Computed values

At the PBEsol level, a single W adatom on Si(100)-(2×1):Cl (1 Cl per Si dimer atom) (including any reaction with the surface) (remark: the same calculation in r2SCAN+rVV10 missed its lab check; an atom lies within the surface; it reacts with the surface, and a lower structure may well be missing) shows a binding energy against the free atom (positive if bound) of 6.31 eV. At the rev-vdW-DF2 level, a single In atom adsorbed on monolayer MoSe<sub>2</sub> (unreacted with the surface) (remark: the same calculation in r2SCAN+rVV10 missed its lab check) shows a binding energy against the free atom (positive if bound) of 1.17 eV. At the RPBE level, a single Zn adatom on Ru(0001), with a quarter layer of O in hcp hollows (2×2) (unreacted with the surface) (remark: the same calculation in r2SCAN+rVV10 missed its lab check) shows a binding energy against the free atom (positive if bound) of 0.66 eV. According to r2SCAN+rVV10, a single Co adatom on bare α-MoO3(010) (unreacted with the surface) (remark: this method missed its lab check; an atom lies within the surface) has a binding energy against the free atom (positive if bound) of 4.48 eV. At the PBEsol level, a single Nb adatom on Cu(100) (unreacted with the surface) (remark: the same calculation in r2SCAN+rVV10 missed its lab check; the program warned about an electronic state) shows a binding energy against the free atom (positive if bound) of 4.40 eV. According to RPBE, a Bi adatom on bare TiC(100) (unreacted with the surface) (remark: the same calculation in r2SCAN+rVV10 missed its lab check) has a binding energy against the free atom (positive if bound) of 1.66 eV. According to RPBE, an individual Bi atom on the (111) surface of Rh (unreacted with the surface) (remark: the same calculation in r2SCAN+rVV10 missed its lab check) has a binding energy against the free atom (positive if bound) of 3.63 eV. At the r2SCAN+rVV10 level, a single Mg adatom on β-Si3N4(10-10) with 4.5 NH2 and 4.5 NH per nm² (unreacted with the surface) (remark: this method missed its lab check) shows a binding energy against the free atom (positive if bound) of 0.36 eV. According to HSE06+D3(BJ)//r2SCAN+rVV10, a Fe adatom on bare GaN(10-10) (unreacted with the surface) (remark: the same calculation in r2SCAN+rVV10 missed its lab check; the intact adatom is only metastable) has a binding energy against the free atom (positive if bound) of 2.54 eV. According to PBEsol, an isolated Sb atom adsorbed on the basal plane of single-layer 1T-PtSe<sub>2</sub> (unreacted with the surface) (remark: the same calculation in r2SCAN+rVV10 missed its lab check; the intact adatom is only metastable) has a binding energy against the free atom (positive if bound) of 0.91 eV. According to HSE06+D3(BJ)//r2SCAN+rVV10, a single Mg adatom on hydroxylated monoclinic HfO2(-111), with 2.3 terminal OH and 2.3 bridging OH per nm² (unreacted with the surface) (remark: the same calculation in r2SCAN+rVV10 missed its lab check) has a binding energy against the free atom (positive if bound) of 0.74 eV. According to r2SCAN+rVV10, a Mg adatom on bare InP(110) (unreacted with the surface) (remark: this method missed its lab check; the intact adatom is only metastable) has a binding energy against the free atom (positive if bound) of 1.82 eV. According to HSE06+D3(BJ)//r2SCAN+rVV10, a single Sb adatom on bare rutile TiO2(110) (unreacted with the surface) (remark: the same calculation in r2SCAN+rVV10 missed its lab check; the program warned about an electronic state; depends on the slab's thickness) has a binding energy against the free atom (positive if bound) of 0.80 eV. According to RPBE, an individual Nb atom on the (0001) surface of Ti (unreacted with the surface) (remark: the same calculation in r2SCAN+rVV10 missed its lab check; the slab's magnetism may be an artefact) has a binding energy against the free atom (positive if bound) of 4.96 eV. At the r2SCAN+rVV10 level, a single Fe atom adsorbed on monolayer MoTe<sub>2</sub> (unreacted with the surface) (remark: this method missed its lab check; an atom lies within the surface) shows a binding energy against the free atom (positive if bound) of 3.46 eV. According to PBEsol, a single Nb adatom on bare tetragonal W2N(001), of the β-Mo2N type (unreacted with the surface) (remark: the same calculation in r2SCAN+rVV10 missed its lab check; rests on an intact structure that is metastable against reacting with the surface; the program warned about an electronic state; the surface is metastable, as it has a lower form) has a binding energy against the free atom (positive if bound) of 6.41 eV. At the rev-vdW-DF2 level, Ni/Ge(100)-p(2×2) (single adatom, clean surface with buckled dimers) (including any reaction with the surface) (remark: the same calculation in r2SCAN+rVV10 missed its lab check; an atom lies within the surface; it reacts with the surface, and a lower structure may well be missing; the program warned about an electronic state) shows a binding energy against the free atom (positive if bound) of 4.86 eV. At the PBEsol level, an individual Sn atom on the (111) surface of Pt (unreacted with the surface) (remark: the same calculation in r2SCAN+rVV10 missed its lab check; the program warned about an electronic state) shows a binding energy against the free atom (positive if bound) of 5.41 eV. At the HSE06+D3(BJ)//r2SCAN+rVV10 level, a single W adatom on α-cristobalite SiO2(101) with 4.9 Si-H per nm² (unreacted with the surface) (remark: the same calculation in r2SCAN+rVV10 missed its lab check; rests on an intact structure that is metastable against reacting with the surface) shows a binding energy against the free atom (positive if bound) of 0.52 eV. According to RPBE, a single Co adatom on bare C54-TiSi2(001) (including any reaction with the surface) (remark: the same calculation in r2SCAN+rVV10 missed its lab check; may include a change of the surface itself; it reacts with the surface, and a lower structure may well be missing; the thin slab distorts; the surface is metastable, as it has a lower form) has a binding energy against the free atom (positive if bound) of 4.66 eV. According to r2SCAN+rVV10, an individual Re atom on the (111) surface of Al (unreacted with the surface) (remark: this method missed its lab check) has a binding energy against the free atom (positive if bound) of 4.12 eV. At the r2SCAN+rVV10 level, an individual Re atom on the (111) surface of Ag (unreacted with the surface) (remark: this method missed its lab check) shows a binding energy against the free atom (positive if bound) of 2.22 eV.